DFT results

Task: estimate the harmonic transition-state theory on optB88-vdW//rev-vdW-DF2 result for the reaction WOCl4* → WOCl3* + Cl* on Si-terminated tetragonal WSi2(112) precovered with 5.6 I per nm² (1.24 nm² cell) (remark: the same calculation in rev-vdW-DF2 missed its lab check on clean surfaces' barriers; the surface itself rearranges; the layer rearranges into a higher form than its reference, and a lower one may exist; the layer has a lower arrangement that the search missed; the barrier may be too high, as the path starts above the reactants' lowest state; the saddle has no imaginary mode on a rigid slab; may include a further rebuilding of the surface; may be too fast, as any rise to the separated fragments isn't counted).
Answer: decadic logarithm of the forward rate coefficient in s⁻¹ at 200 °C 3.2, decadic logarithm of the forward rate coefficient in s⁻¹ at 300 °C 4.7 and decadic logarithm of the forward rate coefficient in s⁻¹ at 400 °C 5.8